DFT results

* HfTi2Ni4As4 (Pm, monoclinic), free holes: r2SCAN with spin–orbit coupling (remark: The undoped crystal's own electrons and holes change the coefficient by 10 μV/K or more up to 10²⁰ per cm³ at 300 K, up to 10²¹ at 600 K and up to 10²¹ at 900 K, and the second set's often at heavier doping and lower temperature too. Those values, of which some even have their sign reversed, hang on the overlap, and on giving electrons and holes the same relaxation time. r2SCAN can close a real gap. HSE06 gives these bands no gap) thermoelectric power at room temperature and a carrier density of 1e+18 cm⁻³ -4 μV/K, thermoelectric power at room temperature and a carrier density of 1e+19 cm⁻³ -3 μV/K, thermoelectric power at room temperature and a carrier density of 1e+20 cm⁻³ 2 μV/K, thermoelectric power at room temperature and a carrier density of 1e+21 cm⁻³ 27 μV/K
* ordered Sr0.5Ca0.5Te (P4/mmm, tetragonal): r2SCAN+rVV10 vibrational contribution to the free energy at 50 K 19 meV/atom, vibrational contribution to the free energy at 100 K 13 meV/atom, vibrational contribution to the free energy at 200 K -15 meV/atom, vibrational contribution to the free energy at 298 K -54 meV/atom, vibrational contribution to the free energy at 600 K -219 meV/atom, vibrational contribution to the free energy at 1000 K -497 meV/atom